{"formula": "amorphous ternary oxide containing gallium and zinc in a mole ratio of 2 to 1", "case": "Ga atom (bonded to 4 O at 1.84 to 1.89 Å) (the higher in coupling of 2 such), quenched, defect-free, sample ID 4", "xc": "DFT (r2SCAN)", "remark": "such values missed their lab check; a learned potential made the glass", "nuclear quadrupole coupling constant C_Q of ⁷¹Ga [MHz]": 25.0, "quadrupolar asymmetry parameter η_Q": 0.36}
{"formula": "amorphous ternary oxide containing indium and gallium in a mole ratio of 1 to 5", "case": "Ga atom (bonded to 4 O; 2.53 Å from the defect) at interstitial H (charge -1; as a hydroxyl; nearest metals Ga at 2.3 Å, Ga at 2.5 Å, Ga at 2.6 Å, Ga at 2.7 Å and Ga at 2.7 Å)", "xc": "LAK on r²SCAN geometries", "remark": "such values missed their lab check; a learned potential made the glass; metals trap two of the electrons, and in HSE06 such forms are almost never as stable as charge +1; includes a lasting rearrangement of the glass", "nuclear quadrupole coupling constant C_Q of ⁷¹Ga [MHz]": -15.7}
{"formula": "amorphous ternary oxide containing indium and gallium in a mole ratio of 1 to 1", "case": "Ga atom (bonded to 5 O at 1.84 to 2.18 Å), quenched, defect-free, sample ID 8", "xc": "DFT (r2SCAN)", "remark": "such values missed their lab check; a learned potential made the glass", "nuclear quadrupole coupling constant C_Q of ⁷¹Ga [MHz]": 15.6, "quadrupolar asymmetry parameter η_Q": 0.39}
{"formula": "a-InGaZnO (In:Ga:Zn = 4:1:1)", "case": "Ga atom (neighbours O at 1.83, 1.84 and 1.91 Å; H at 1.57 Å; nearest metal Ga at 2.98 Å; 1.57 Å from the defect) at an O vacancy with one H 3.5 Å away (charge -1; as H on metal; the missing O was bonded to 2 In and 1 Ga; the metals nearest to the vacant site are In at 1.7 Å, In at 1.8 Å, In at 2.1 Å, In at 3.0 Å and In at 3.6 Å)", "xc": "LAK on r²SCAN geometries", "remark": "such values missed their lab check; a learned potential made the glass; it may ionize in a larger cell; metals trap two of the electrons, and in HSE06 such forms are almost never as stable as charge +1", "nuclear quadrupole coupling constant C_Q of ⁷¹Ga [MHz]": 18.9, "quadrupolar asymmetry parameter η_Q": 0.78}
{"formula": "amorphous ternary oxide containing indium and gallium in a mole ratio of 2 to 1", "case": "Ga atom (bonded to 5 O; 3.13 Å from the defect) at interstitial H (charge -1; as a hydroxyl; nearest metals Ga at 2.4 Å, In at 2.5 Å, In at 2.7 Å, In at 2.7 Å and In at 2.8 Å)", "xc": "DFT (r2SCAN)", "remark": "such values missed their lab check; a learned potential made the glass; metals trap two of the electrons, and in HSE06 such forms are almost never as stable as charge +1", "nuclear quadrupole coupling constant C_Q of ⁷¹Ga [MHz]": -15.0, "quadrupolar asymmetry parameter η_Q": 0.71}
{"formula": "amorphous Ga-Zn oxide (Ga:Zn = 1:1)", "case": "Ga atom (bonded to 5 O at 1.86 to 2.23 Å), defect-free, quenched sample 4", "xc": "DFT (r2SCAN)", "remark": "such values missed their lab check; a learned potential made the glass", "nuclear quadrupole coupling constant C_Q of ⁷¹Ga [MHz]": -16.4, "quadrupolar asymmetry parameter η_Q": 0.78}
{"formula": "a-Ga2O3", "case": "Ga atom (with a share of the trapped electrons; neighbours O at 1.95, 1.97 and 2.05 Å; nearest metal Ga at 2.46 Å; 1.43 Å from the defect) at an O vacancy (charge 0; the missing O was bonded to 3 Ga; nearest metals Ga at 1.4 Å, Ga at 1.5 Å, Ga at 2.8 Å, Ga at 3.2 Å and Ga at 3.3 Å)", "xc": "LAK on r²SCAN geometries", "remark": "such values missed their lab check; a learned potential made the glass", "nuclear quadrupole coupling constant C_Q of ⁷¹Ga [MHz]": 34.4, "quadrupolar asymmetry parameter η_Q": 0.77}
{"formula": "amorphous ternary oxide containing indium and gallium in a mole ratio of 3 to 1", "case": "Ga atom (bonded to 4 O; 3.24 Å from the defect) at interstitial H (charge -1; as a hydroxyl; nearest metals In at 2.6 Å, In at 2.6 Å, In at 3.0 Å, In at 3.0 Å and Ga at 3.2 Å)", "xc": "LAK on r²SCAN geometries", "remark": "such values missed their lab check; a learned potential made the glass; it may ionize in a larger cell; metals trap two of the electrons, and in HSE06 such forms are almost never as stable as charge +1; includes a lasting rearrangement of the glass", "nuclear quadrupole coupling constant C_Q of ⁷¹Ga [MHz]": 25.3}
{"formula": "a-InGaZnO (In:Ga:Zn = 1:4:1)", "case": "Ga atom (bonded to 5 O; 3.09 Å from the defect) at interstitial H (charge -1; as H on metal; nearest metals In at 1.8 Å, In at 3.0 Å, Ga at 3.1 Å, Ga at 3.2 Å and Ga at 3.2 Å)", "xc": "DFT (r2SCAN)", "remark": "such values missed their lab check; a learned potential made the glass; usually not the lowest form at this charge; includes a lasting rearrangement of the glass", "nuclear quadrupole coupling constant C_Q of ⁷¹Ga [MHz]": -19.3, "quadrupolar asymmetry parameter η_Q": 0.63}
{"formula": "amorphous Ga-Zn oxide (Ga:Zn = 5:1)", "case": "Ga atom (bonded to 4 O; 2.85 Å from the defect) at interstitial H (charge -1; as H on metal; nearest metals Zn at 1.6 Å, Ga at 1.8 Å, Ga at 2.7 Å, Ga at 2.8 Å and Ga at 2.8 Å)", "xc": "HSE06 on r²SCAN geometries", "remark": "such values missed their lab check; a learned potential made the glass; usually not the lowest form at this charge", "nuclear quadrupole coupling constant C_Q of ⁷¹Ga [MHz]": 25.2}
{"formula": "amorphous In-Ga-Zn oxide (In:Ga:Zn = 1:3:6)", "case": "Ga atom (with a share of the trapped electrons; neighbours O at 1.86, 1.87 and 1.96 Å; nearest metal Zn at 2.46 Å; 1.39 Å from the defect) at an O vacancy (charge 0; the missing O was bonded to 1 Ga and 3 Zn; nearest metals Ga at 1.4 Å, Zn at 1.7 Å, Zn at 1.8 Å, Zn at 2.5 Å and Zn at 3.5 Å)", "xc": "DFT (r2SCAN)", "remark": "such values missed their lab check; a learned potential made the glass", "nuclear quadrupole coupling constant C_Q of ⁷¹Ga [MHz]": -17.9, "quadrupolar asymmetry parameter η_Q": 0.69}
{"formula": "amorphous In-Ga-Zn oxide (In:Ga:Zn = 1:2:1)", "case": "Ga atom (bonded to 4 O; 3.79 Å from the defect) at an O vacancy (charge +2; the missing O was bonded to 2 In, 1 Ga and 1 Zn; nearest metals In at 2.3 Å, In at 2.5 Å, Ga at 2.5 Å, Zn at 2.5 Å and In at 3.3 Å)", "xc": "DFT (r2SCAN)", "remark": "such values missed their lab check; a learned potential made the glass", "nuclear quadrupole coupling constant C_Q of ⁷¹Ga [MHz]": 13.4, "quadrupolar asymmetry parameter η_Q": 0.68}